Calculated properties

With DFT-LDA, we obtain for the (110) surface of Cs2NaTiBr6 (Fm-3m) (7.7 Å film) a work function φ of 4.01 eV.
With DFT-LDA, we obtain for neutral Y on the Ni site in YNi2GeP (I4mm) (supercell of 25 atoms) a D(E) averaged from about 0.4 eV below to about 0.4 eV above E_F of 0.407 states/eV per atom.
Calculations on TiBr2I (Ama2) with optB88-vdW yield a D(E) averaged from about 0.4 eV below to about 0.4 eV above E_F of 1.107 states/eV per atom, a spin polarization around the Fermi energy of 12.98 % and a highest spin moment of any atom of 0.105 μ_B.
Calculations on Ag substituting for Pd (next to 6 Ca and 3 Sn) in CaPdSn (P31m) (1 in 9) with DFT (r2SCAN) yield a D(E) averaged from about 0.4 eV below to about 0.4 eV above E_F of 0.465 states/eV per atom.